{"formula": "orthorhombic SbTe3", "sg": "Pmmm", "xc": "r2SCAN+rVV10", "calculated band gap including spin-orbit coupling [eV]": 0.00}
{"formula": "orthorhombic CrZrB2", "sg": "Amm2", "xc": "r²SCAN", "shear modulus [GPa]": 159, "Young's modulus (Y) [GPa]": 384, "Poisson's coefficient ν": 0.21, "density ρ [g/cm^3]": 6.31, "bulk modulus B [GPa]": 218, "universal elastic anisotropy (AU)": 0.31}
{"formula": "tetragonal InSr4P", "sg": "P4/mmm", "xc": "r²SCAN", "R(450 nm) [%]": 33, "R(550 nm) [%]": 31, "R(633 nm) [%]": 28, "R(650 nm) [%]": 28}
{"formula": "KInBr4", "sg": "Pnna", "xc": "r2SCAN+rVV10", "calculated energy gap [eV]": 3.38}
{"formula": "orthorhombic Al2Ga3Zn2", "sg": "Immm", "xc": "r²SCAN", "real dielectric function ε1(633 nm)": -37, "ε″(633 nm)": 35}
{"formula": "Y5ZrSb6", "sg": "C2/m", "xc": "r2SCAN+rVV10", "ε″ (interband, 3 eV)": 12, "ε″ (interband, 5 eV)": 10}
{"formula": "monoclinic HoDyTl2Se4", "sg": "P2/m", "xc": "HSE06", "remark": "4f levels left out", "calculated energy gap [eV]": 1.68}
{"formula": "rhombohedral Ta6YCl18", "sg": "R-3", "xc": "HSE06", "calculated energy gap [eV]": 0.62}
{"formula": "SrCaAl2", "sg": "Cmcm", "xc": "r²SCAN", "volume per atom [Å³ per atom]": 34.8}
{"formula": "monoclinic PbRhSr", "sg": "C2/m", "xc": "r²SCAN", "calculated band gap including spin-orbit coupling [eV]": 0.00}
{"formula": "tetragonal VK2PN4", "sg": "I-4", "xc": "r²SCAN", "mean K Bader volume [Å³]": 18.5, "mean V Bader volume [Å³]": 7.9, "mean P Bader volume [Å³]": 3.5, "mean N Bader volume [Å³]": 16.9}
{"formula": "orthorhombic Ga2Co3Fe3", "sg": "Pmmm", "xc": "r²SCAN", "intraband plasma frequency [eV]": 4.82, "root-mean-square Fermi velocity [×10⁵ m/s]": 5.41, "product of resistivity and mean free path [×10⁻¹⁶ Ω m²]": 13.7, "ωp,min [eV]": 4.50, "max. plasma freq. [eV]": 5.02, "product of bulk resistivity and mean free path (ρ0λ) along the optimal axis [×10⁻¹⁶ Ω m²]": 12.6}
{"formula": "monoclinic Ru3SmBa4O12", "sg": "Cm", "xc": "r²SCAN", "volume per atom [Å³ per atom]": 14.8}
{"formula": "tetragonal Ga3In4ZnSr2", "sg": "P-4m2", "xc": "r²SCAN", "main component Vzz of the EFG tensor at Sr [×10²¹ V/m²]": 1.89, "asymmetry parameter η of the Sr EFG tensor": 0.60, "magnitude of CQ(Sr) [MHz]": 14.0, "highest Sr NQR frequency [MHz]": 2.26, "main component Vzz of the EFG tensor at Zn [×10²¹ V/m²]": -4.33, "asymmetry parameter η of the Zn EFG tensor": 0.00}
{"formula": "trigonal Ta2BaSe6", "sg": "P-31m", "xc": "r2SCAN+rVV10", "basal-plane hole effective mass [m_0]": 1.2, "c-axis hole effective mass [m_0]": 0.36}
{"formula": "MoCoZn", "sg": "I4mm", "xc": "r²SCAN", "ε″ (interband, 0.5 eV)": 34, "ε″ (interband, 0.75 eV)": 39, "ε″ (interband, 1 eV)": 27, "ε″ (interband, 1.25 eV)": 27, "ε″ (interband, 1.5 eV)": 27, "ε″ (interband, 2 eV)": 31}
{"formula": "rhombohedral Au2PtPdBa6", "sg": "R3", "xc": "r²SCAN", "ρλ figure of merit along the worst transport axis [×10⁻¹⁶ Ω m²]": 66.0}
{"formula": "hexagonal GaAg2Sr", "sg": "P63/mmc", "xc": "r²SCAN", "T_lum (film thickness 10 nm) [%]": 49, "spectral width of the hyperbolic regime [eV]": 0.05, "average interband ε₂ between 800 and 2500 nm": 19}
{"formula": "monoclinic PuBa2O5", "sg": "C2/c", "xc": "r2SCAN+U", "magnitude of the spin contribution to the plutonium magnetic moment in the presence of SOC [μ_B]": 1.83}
{"formula": "triclinic FeTlP3O9", "sg": "P1", "xc": "HSE06", "calculated energy gap [eV]": 4.02}
{"formula": "Pd12Ag3Ge", "sg": "P4/mmm", "xc": "r²SCAN", "volume per atom [Å³ per atom]": 15.3}
{"formula": "monoclinic ZrCu2TeS2", "sg": "C2/m", "xc": "r²SCAN", "conduction-band effective mass [m_0]": 0.43}
{"formula": "monoclinic Sb2OSeS", "sg": "C2/m", "xc": "r2SCAN+rVV10", "shear modulus [GPa]": 20.5, "Young's modulus (Y) [GPa]": 50.1, "Poisson's coefficient ν": 0.22, "density ρ [g/cm^3]": 5.39, "bulk modulus B [GPa]": 26.8, "universal elastic anisotropy (AU)": 2.7}
{"formula": "tetragonal Pt4TiCa2Si3", "sg": "P-4m2", "xc": "r²SCAN", "average QTAIM charge of Ca [e]": 1.42, "average QTAIM charge of Ti [e]": 1.45, "average QTAIM charge of Pt [e]": -1.55, "average QTAIM charge of Si [e]": 0.64}
{"formula": "HfAs2O7", "sg": "C2/c", "xc": "r²SCAN", "hole effective mass along the b axis [m_0]": 3.2, "hole mass mh at 12 degrees from [10−1] [m_0]": 3.4, "hole mass mh at 7 degrees from [101] [m_0]": 20}
{"formula": "Cu2Au2In", "sg": "C2/m", "xc": "r²SCAN", "average QTAIM charge of Cu [e]": 0.19, "average QTAIM charge of Au [e]": -0.56, "average QTAIM charge of In [e]": 0.74}
{"formula": "orthorhombic GaCo2Ti2", "sg": "Immm", "xc": "r²SCAN", "ε″ (interband, 0.5 eV)": 47, "ε″ (interband, 0.75 eV)": 41, "ε″ (interband, 1 eV)": 33, "ε″ (interband, 1.25 eV)": 27, "ε″ (interband, 1.5 eV)": 23, "ε″ (interband, 2 eV)": 31}
{"formula": "monoclinic C7H6N4O2", "sg": "P21/c", "xc": "r2SCAN+rVV10", "hull distance [meV/atom]": 180, "cohesive energy Ec [eV atom⁻¹]": 5.14, "density ρ [g/cm^3]": 1.74}
{"formula": "tetragonal Rh2FeNp", "sg": "P4/mmm", "xc": "r²SCAN", "ε″ (interband, 3 eV)": 17, "ε″ (interband, 5 eV)": 15}
{"formula": "monoclinic Sc6As3SeS2", "sg": "C2/m", "xc": "r²SCAN", "remark": "metallic, and in good metals electrons carry most of the heat", "ratio of bulk modulus to shear modulus": 1.48, "longitudinal wave velocity [km s⁻¹]": 6.27, "shear sound velocity [km s⁻¹]": 3.74, "Debye-averaged speed of sound [km s⁻¹]": 4.14, "θD [K]": 457, "minimum lattice thermal conductivity [W/m·K]": 1.1}
{"formula": "monoclinic TiAcRbS4", "sg": "P21/m", "xc": "HSE06", "calculated smallest direct gap [eV]": 3.30, "calculated band gap including spin-orbit coupling [eV]": 3.23, "calculated SOC-corrected minimum direct gap [eV]": 3.29}
{"formula": "hexagonal IrTh2As2", "sg": "P63/mmc", "xc": "r²SCAN", "4s orbital population per As atom (occupied states)": 1.4, "occupied As 4s band center relative to the Fermi level [eV]": -11.28, "4p orbital population per As atom (occupied states)": 3.6, "occupied As 4p band center relative to the Fermi level [eV]": -3.37}